DFT results

amorphous InGaZnO4 cooled from the melt at 270 K/ps, Ga atom (bonded to 5 O; 2.60 Å from the defect) at interstitial H (charge +1; as a hydroxyl; nearest metals Ga at 2.3 Å, Zn at 2.5 Å, Zn at 2.6 Å, Ga at 2.6 Å and Zn at 2.8 Å)
functional: HSE06 on r²SCAN geometries
remark: such values missed their lab check; a learned potential made the glass; includes a lasting rearrangement of the glass
⁷¹Ga quadrupole coupling constant (C_Q): 13.6 MHz